Crystal & Case & Method & Remark & Result \\
\hline
amorphous In-Ga-Zn-O (In:Ga:Zn = 1:3:2) & Ga atom (bonded to 5 O; 3.06 Å from the defect) at interstitial H (charge -1; as H on metal; nearest metals Ga at 1.6 Å, Zn at 1.8 Å, Ga at 3.1 Å, In at 3.2 Å and Ga at 3.3 Å) & r²SCAN & such values missed their lab check; a learned potential made the glass; usually not the lowest form at this charge & quadrupole coupling C_Q of ⁷¹Ga -29.8 MHz; field-gradient asymmetry η 0.81 \\
amorphous In-Ga-O with In:Ga = 1:1 & Ga atom (bonded to 4 O; 2.71 Å from the defect) at an O vacancy holding one H (charge -1; as H on metal; the missing O was bonded to 3 In and 1 Ga; nearest metals In at 1.6 Å, Ga at 1.7 Å, In at 2.4 Å, In at 2.4 Å and Ga at 3.6 Å) & r²SCAN & such values missed their lab check; a learned potential made the glass; metals trap two of the electrons, and in HSE06 such forms are almost never as stable as charge +1 & quadrupole coupling C_Q of ⁷¹Ga 16.4 MHz; field-gradient asymmetry η 0.58 \\
amorphous In-Ga-Zn oxide (In:Ga:Zn = 1:4:1) & Ga atom (with a share of the trapped electrons; neighbours O at 1.92, 1.93, 2.11 and 2.11 Å; nearest metal Ga at 2.48 Å; 2.54 Å from the defect) at an O vacancy holding one H (charge -1; as H on metal; the missing O was bonded to 1 In and 3 Ga; nearest metals Ga at 1.8 Å, Ga at 2.0 Å, In at 2.5 Å, Ga at 2.5 Å and Ga at 3.1 Å) & r²SCAN & such values missed their lab check; a learned potential made the glass; metals trap two of the electrons, and in HSE06 such forms are almost never as stable as charge +1 & quadrupole coupling C_Q of ⁷¹Ga -28.2 MHz; field-gradient asymmetry η 0.19 \\
amorphous In-Ga-Zn-O (In:Ga:Zn = 5:1:3) & Ga atom (bonded to 5 O; 3.48 Å from the defect) at an O vacancy holding two H (charge 0; as two H on metals; the missing O was bonded to 2 In and 2 Zn; nearest metals In at 2.1 Å, Zn at 2.3 Å, In at 2.4 Å, Zn at 2.6 Å and Zn at 3.7 Å) & HSE06 on r2SCAN geometries & such values missed their lab check; a learned potential made the glass & quadrupole coupling C_Q of ⁷¹Ga 9.4 MHz \\
amorphous Ga-Zn oxide (Ga:Zn = 2:1) & Ga atom (neighbours O at 1.89, 1.95, 1.95 and 2.03 Å; H at 1.62 Å; nearest metal Ga at 2.76 Å; 1.62 Å from the defect) at an O vacancy holding two H (charge 0; as two H on metals; the missing O was bonded to 2 Ga and 2 Zn; nearest metals Ga at 2.2 Å, Ga at 2.4 Å, Zn at 2.5 Å, Zn at 2.6 Å and Ga at 3.6 Å) & LAK on r2SCAN geometries & such values missed their lab check; a learned potential made the glass; the sign means little, as η is near 1 & quadrupole coupling C_Q of ⁷¹Ga -21.4 MHz; field-gradient asymmetry η 0.95 \\
amorphous In-Ga-Zn oxide (In:Ga:Zn = 3:1:2) & Ga atom (bonded to 4 O; 3.51 Å from the defect) at an O vacancy (charge +2; the missing O was bonded to 4 In; nearest metals In at 2.3 Å, In at 2.4 Å, In at 2.5 Å, In at 2.6 Å and Ga at 3.5 Å) & r²SCAN & such values missed their lab check; a learned potential made the glass; the sign means little, as η is near 1 & quadrupole coupling C_Q of ⁷¹Ga 15.2 MHz; field-gradient asymmetry η 0.99 \\
am-Ga2O3 & Ga atom (bonded to 4 O; 3.45 Å from the defect) at an O vacancy holding two H (charge +2; as one H on metal and a hydroxyl; the missing O was bonded to 3 Ga; nearest metals Ga at 1.7 Å, Ga at 2.1 Å, Ga at 2.9 Å, Ga at 3.3 Å and Ga at 3.4 Å) & r²SCAN & such values missed their lab check; a learned potential made the glass; the sign means little, as η is near 1 & quadrupole coupling C_Q of ⁷¹Ga -19.5 MHz; field-gradient asymmetry η 0.94 \\
amorphous In-Ga-O with In:Ga = 1:5 & Ga atom (neighbours O at 1.84, 1.87 and 1.87 Å; H at 1.54 Å; nearest metal Ga at 3.13 Å; 1.54 Å from the defect) at an O vacancy holding two H (charge 0; as two H on metals; the missing O was bonded to 1 In and 2 Ga; nearest metals Ga at 2.0 Å, In at 2.0 Å, Ga at 2.4 Å, Ga at 3.0 Å and Ga at 3.2 Å) & LAK on r2SCAN geometries & such values missed their lab check; a learned potential made the glass & quadrupole coupling C_Q of ⁷¹Ga -24.3 MHz; field-gradient asymmetry η 0.49 \\
amorphous In-Ga-Zn-O (In:Ga:Zn = 1:1:4) & Ga atom (bonded to 4 O at 1.81 to 1.89 Å) (the higher in coupling of 2 such), non-defective cell, melt-quench realization 5 & LAK on r2SCAN geometries & such values missed their lab check; a learned potential made the glass & quadrupole coupling C_Q of ⁷¹Ga 11.8 MHz \\
amorphous In-Ga-Zn-O (In:Ga:Zn = 3:2:1) & Ga atom (bonded to 4 O at 1.83 to 1.89 Å) (the lower in coupling of 2 such), non-defective cell, melt-quench realization 8 & LAK on r2SCAN geometries & such values missed their lab check; a learned potential made the glass & quadrupole coupling C_Q of ⁷¹Ga -18.8 MHz \\
amorphous In-Ga-O with In:Ga = 1:2 & Ga atom (bonded to 4 O; 3.76 Å from the defect) at interstitial H (charge +1; as a hydroxyl; nearest metals Ga at 2.4 Å, In at 2.8 Å, Ga at 2.8 Å, In at 3.0 Å and Ga at 3.1 Å) & LAK on r2SCAN geometries & such values missed their lab check; a learned potential made the glass & quadrupole coupling C_Q of ⁷¹Ga 13.1 MHz \\
amorphous In-Ga-Zn oxide (In:Ga:Zn = 2:1:2) & Ga atom (bonded to 5 O; 3.64 Å from the defect) at interstitial H (charge -1; as H on metal; nearest metals Zn at 1.6 Å, In at 1.9 Å, Ga at 3.4 Å, Zn at 3.5 Å and Zn at 3.5 Å) & r²SCAN & such values missed their lab check; a learned potential made the glass; usually not the lowest form at this charge & quadrupole coupling C_Q of ⁷¹Ga -23.4 MHz; field-gradient asymmetry η 0.73 \\